With hybrid DFT (HSE06), we obtain for the neutral point defect Va_O (site 1 of 4) in Ag3MnP2O8 (P-1) (42-atom supercell) a greatest distance moved by any host atom of 0.195 Å. Calculations on the neutral point defect B_i in ZrTaSi (P4/nmm) (24-atom supercell) with DFT (r2SCAN) yield a greatest distance moved by any host atom of 0.304 Å. Calculations on the neutral point defect S_i in ordered Hg0.5Zn0.5S0.5Te0.5 (I2_12_12_1) (32-atom supercell) with hybrid DFT (HSE06) yield a greatest distance moved by any host atom of 1.184 Å. Calculations on the neutral point defect F_i in CsLiHgF6 (P312) (27-atom supercell) with DFT (r2SCAN) yield a greatest distance moved by any host atom of 2.058 Å. With DFT (r2SCAN), we obtain for the neutral point defect Y_i in YScRuAg (P4mm) (32-atom supercell) a greatest distance moved by any host atom of 0.729 Å. With DFT (r2SCAN), we obtain for the neutral point defect Si_i in Na4BeAlSi4O12Cl (I-4) (46-atom supercell) a greatest distance moved by any host atom of 1.633 Å. With DFT (r2SCAN), we obtain for the neutral point defect O_i in Zr4O (R-3) (30-atom supercell) a greatest distance moved by any host atom of 0.045 Å. Calculations on the neutral point defect Ti_i in ordered BaZr0.5Ti0.5O3 (Fm-3m) (40-atom supercell) with DFT (r2SCAN) yield a greatest distance moved by any host atom of 0.446 Å.